First-principles data

1. the gas-phase ligand exchange WF6 + TiCl4 → WClF5 + TiCl3F: transition-state theory with Eckart tunneling on PW6B95-D3(BJ)//ωB97X-D3(BJ) (remark: not checked against measurements) log10 of the bimolecular rate constant in cm³/(molecule·s) at 100 °C (high-pressure limit) -22.6, log10 of the bimolecular rate constant in cm³/(molecule·s) at 200 °C (high-pressure limit) -21.0, log10 of the bimolecular rate constant in cm³/(molecule·s) at 300 °C (high-pressure limit) -19.9, log10 of the bimolecular rate constant in cm³/(molecule·s) at 400 °C (high-pressure limit) -19.1